At the a mean-field microkinetic model on RPBE//rev-vdW-DF2 (worse than guessing on published processes) level, thermal atomic layer deposition of Ru on Ru(0001) from RuO4 and HCHO, with RuO4 dosed first (doses: 10 Pa for 2 s then 100 Pa for 10 s, with 5 s purges) (remark: this model missed its lab check; no growth of Ru; that may be false, as this functional puts deposition too far uphill) shows a net Ru GPC at 100 °C of 0.00 atoms/nm².

At the a mean-field microkinetic model on rev-vdW-DF2 (worse than guessing on published processes) level, the RuH2(PF3)4 → SiHCl3 → H2 thermal ALD cycle for RuSi on the Ru/Si-terminated RuSi(110) substrate (CsCl structure type) (doses: 10 Pa for 2 s then 100 Pa for 10 s then 100 Pa for 10 s, with 5 s purges) (remark: this model missed its lab check; growth from the precursor alone may be false; some by-products' volatility is assumed; self-limited growth; the amount may depend on the film's assumed reach; the precursor alone deposits more if its residues can form a compound; growth that counts as self-limited may still rise with the dose) shows a net Ru GPC at 300 °C of 1.5 atoms/nm² and a net Si GPC at 300 °C of 2.1 atoms/nm².